{"formula": "Sr₂Pd₃Au₄", "sg": "Fmmm, orthorhombic", "xc": "r2SCAN", "Sr 4d projected DOS at the Fermi level (states/eV per Sr atom)": 0.22, "Pd 4d projected DOS at the Fermi level (states/eV per Pd atom)": 0.34, "Au 5d projected DOS at the Fermi level (states/eV per Au atom)": 0.058}
{"formula": "Pd₃Te₄", "sg": "Fd3̄m, cubic", "xc": "r2SCAN+rVV10", "remark": "metallic, and in good metals electrons carry most of the heat", "electronic part of the thermal conductivity (WF law, r2SCAN, 300 K) [W m⁻¹ K⁻¹]": 18, "bulk/shear modulus ratio": 5.41, "longitudinal acoustic velocity [km s⁻¹]": 3.69, "transverse speed of sound [km s⁻¹]": 1.42, "average sound speed v_avg [km s⁻¹]": 1.61, "Debye temperature [K]": 164, "glass limit of κ_lat [W m⁻¹ K⁻¹]": 0.42}
{"formula": "CaLaAgSe₂S", "sg": "Cmcm, orthorhombic", "xc": "r2SCAN+rVV10", "mean net atomic charge of Ag from Bader analysis [e]": 0.14, "mean net atomic charge of Ca from Bader analysis [e]": 1.55, "mean net atomic charge of La from Bader analysis [e]": 1.82, "mean net atomic charge of Se from Bader analysis [e]": -1.15, "mean net atomic charge of S from Bader analysis [e]": -1.20}
{"formula": "Ca₂MgAg₂", "sg": "P4/mbm, tetragonal", "xc": "r2SCAN", "Mg quadrupolar coupling constant C_Q (absolute value) [MHz]": 4.70, "highest Mg NQR frequency [MHz]": 1.41, "principal component of the electric field gradient at the silver site [×10²¹ V/m²]": 5.54, "(V_xx − V_yy)/V_zz at the Ag site": 0.24}
{"formula": "Ir₄InB₄", "sg": "P4₂/n, tetragonal", "xc": "r2SCAN", "R at λ = 450 nm [%]": 45, "R at λ = 550 nm [%]": 46, "R at λ = 633 nm [%]": 47, "R at λ = 650 nm [%]": 48}
{"formula": "TlEuMo₂O₈", "sg": "Pbcn, orthorhombic", "xc": "r2SCAN", "atomic volume [A^3/atom]": 16.2}
{"formula": "CsNaAgH₃", "sg": "P2₁/m, monoclinic", "xc": "r2SCAN", "hole effective mass along [010] [m₀]": 2.2, "hole effective mass m_h* at 18° from [100] [m₀]": 2.6, "hole effective mass at 18° from the normal to the ab plane [m₀]": 4.9}
{"formula": "La₄SiSbSe₂", "sg": "P2/m, monoclinic", "xc": "r2SCAN+rVV10", "R at λ = 450 nm [%]": 33, "R at λ = 550 nm [%]": 30, "R at λ = 633 nm [%]": 29, "R at λ = 650 nm [%]": 29}
{"formula": "MgRh2O4", "sg": "Pnma", "xc": "r2SCAN", "m_h* along a [m₀]": 5.3, "hole effective mass along [010] [m₀]": 7.5, "hole eff. mass (c direction) [m₀]": 16}
{"formula": "PaOI₃", "sg": "C2/m, monoclinic", "xc": "r2SCAN+rVV10", "atomic volume [A^3/atom]": 34.8}
{"formula": "Ba₂YGeTe₅", "sg": "Cmc2₁, orthorhombic", "xc": "r2SCAN+rVV10", "mean net atomic charge of Ba from Bader analysis [e]": 1.42, "mean net atomic charge of Y from Bader analysis [e]": 1.87, "mean net atomic charge of Ge from Bader analysis [e]": 0.38, "mean net atomic charge of Te from Bader analysis [e]": -1.02}
{"formula": "TiIn2", "sg": "P4/mmm", "xc": "r2SCAN", "Ti 3d projected DOS at the Fermi level (states/eV per Ti atom)": 0.75, "In 5s projected DOS at the Fermi level (states/eV per In atom)": 0.052, "In 5p projected DOS at the Fermi level (states/eV per In atom)": 0.25}
{"formula": "Cr2Fe3Rh4", "sg": "C2/m", "xc": "r2SCAN", "calculated band gap [eV]": 0.00}
{"formula": "ScHfZnAl", "sg": "F4̄3m, cubic", "xc": "r2SCAN", "formation enthalpy [eV/atom]": -0.33}
{"formula": "Fr₄HgBi₂", "sg": "R3̄m, rhombohedral", "xc": "r2SCAN+rVV10", "principal component of the electric field gradient at the bismuth site [×10²¹ V/m²]": 56.4, "(V_xx − V_yy)/V_zz at the Bi site": 0.00, "Bi quadrupolar coupling constant C_Q (absolute value) [MHz]": 575, "highest Bi NQR frequency [MHz]": 95.9}
{"formula": "La4SnBiO", "sg": "Cmcm", "xc": "r2SCAN+rVV10", "DOS at E_F with SOC [per eV per atom]": 0.58}